## Ca6Mg3Al (space group P21/m)
r²SCAN results
formation enthalpy: -0.08 eV atom⁻¹

## trigonal BaCo₄Pt₂ (space group No. 147)
r²SCAN results
remark: the magnetic order is undecided
maximum local magnetic moment: 2.01 μ_B
spontaneous magnetization: 0.72 T
magnitude of the spin polarisation of the Fermi-level density of states: 60 %
energy gain of the FM state over the most stable alternative spin configuration: 0.0 meV per magnetic atom